Calculated properties

- tetragonal ordered MgTe₀.₅Se₀.₅ (P4/mmm), m/n superlattice, m = 1, n = 1: DFT (PBEsol) hole mass (harmonic mean over directions) 0.301 m_e